{"compound": "Ti4NbRu5 (110) surface", "space_group": "P4/mmm, #123", "system": "6.5 Å film", "method": "DFT (r2SCAN)", "mean distance to the closest neighbouring atom [angstrom]": 2.608, "film thickness (nucleus to nucleus) [angstrom]": 4.604, "min. internuclear distance [angstrom]": 2.540}
{"compound": "Pt3PdTe8", "space_group": "C2/m", "system": "neutral Pd-on-Te antisite (site 3 of 3), 36-atom cell", "method": "DFT-PBEsol", "remark": "doubtful: the cell, or its vacuum, may be too small for this result", "mean density of states in a window of roughly ±0.4 eV centred on EF [states/eV per atom]": 0.386}
{"compound": "Ge2Si5C5", "space_group": "P3m1", "system": "neutral Ge vacancy (3-fold site), 48-atom cell, from the pure elements", "method": "hybrid DFT (HSE06)", "remark": "doubtful: it includes the strain energy of another functional's geometry", "E_form [eV]": 6.31}
{"compound": "Pd4Ni", "system": "(001)-oriented film, about 9 Å thick ({100} on the underlying cubic axes)", "method": "DFT-PBEsol", "mean density of states in a window of roughly ±0.2 eV centred on EF [states/eV per atom]": 1.588, "spin polarization around the Fermi energy [%]": -39.32, "largest local magnetic moment (spin contribution) [μB]": 0.945}
{"compound": "La4GaSb", "space_group": "C2/c, #15", "system": "neutral point defect V_Ga, 24-atom cell", "method": "optB88-vdW", "mean density of states in a window of roughly ±0.4 eV centred on EF [states/eV per atom]": 1.269}
{"compound": "YCu2O4", "space_group": "I4_1/a, #88", "method": "HISS", "largest local magnetic moment (spin contribution) [μB]": 0.723}
{"compound": "Ti3Sn", "space_group": "Pm-3m, #221", "system": "vanadium dopant on a Sn site, 1 in 8", "method": "PET-OMat-S (machine-learned potential)", "substitutional energy [eV]": 1.32}
{"compound": "HFeO2", "space_group": "P1", "system": "neutral O vacancy (site 3 of 4), 32-atom cell", "method": "optB88-vdW", "cell spin magnetic moment [μB]": 0.000, "largest local magnetic moment (spin contribution) [μB]": 3.645}
{"compound": "body-centered cubic tantalum", "system": "point defect Y_Ta, 1 in 32", "method": "r2SCAN+rVV10", "substitutional energy [eV]": 2.05}
{"compound": "MgPt3O6", "space_group": "Cmmm, #65", "system": "point defect Ca_Mg, 1 in 6", "method": "DFT-PBEsol", "substitutional energy [eV]": -0.94}
{"compound": "MnNi5 (100) surface", "space_group": "Cmmm, #65", "system": "5.2 Å film", "method": "DFT-PBEsol", "mean density of states in a window of roughly ±0.2 eV centred on EF [states/eV per atom]": 1.685, "spin polarization around the Fermi energy [%]": -37.14, "largest local magnetic moment (spin contribution) [μB]": 3.699}
{"compound": "MgSn4Te5", "space_group": "R-3m, #166", "method": "SCAN+rVV10", "calculated VBM–CBM gap [eV]": 0.00}
{"compound": "InGa7Se5S3", "space_group": "P3m1", "system": "neutral Ga interstitial, 48-atom cell", "method": "r2SCAN+D3(BJ)", "largest displacement magnitude among host-lattice atoms [angstrom]": 0.374}
{"compound": "MoPd2Si3", "space_group": "Pmc2_1, #26", "method": "PET-OMAD-S (machine-learned potential)", "volume per atom [Å³/atom]": 14.3}
{"compound": "Nb2Ni7", "space_group": "C2/m, #12", "method": "r2SCAN+rVV10", "remark": "doubtful: it includes the strain energy of another functional's geometry", "formation energy [eV/atom]": -0.24}
{"compound": "BaLaSi2", "space_group": "Cmcm, #63", "method": "DFT (r2SCAN)", "volume per atom [Å³/atom]": 29.2}